First-principles data

r2SCAN+U run on strontium nickel oxide SrNiO3 (space group P6_322) finished: ΔEf = -1.80 eV atom⁻¹
DFT-r2SCAN run on iridium aluminum silicide IrAlSi (space group Pbca) finished: ΔEf = -0.81 eV atom⁻¹
DFT-r2SCAN run on Na2 O3 Te1 (space group P-3), spin polarisation off finished: ΔEf = -1.58 eV atom⁻¹; vs measured: Na2 O3 Te1 (P21/c): formation enthalpy = -1003 kJ/mol
DFT-r2SCAN run on thorium hafnium nitride ThHf2N4 (space group Cmcm) finished: ΔEf = -1.90 eV atom⁻¹
DFT-r2SCAN run on iron gallium germanide Fe9GaGe2 (space group P4/mmm) finished: ΔEf = -0.09 eV atom⁻¹
DFT-r2SCAN run on Sr3LuScO6 (space group R-3c) finished: ΔEf = -3.37 eV atom⁻¹
DFT-r2SCAN run on intermetallic MgCuZn (space group Imma) finished: ΔEf = -0.21 eV atom⁻¹
DFT-HSE06 run on calcium molybdenum oxide CaMo2O7 (space group P2_1) finished: ΔEf = -2.23 eV atom⁻¹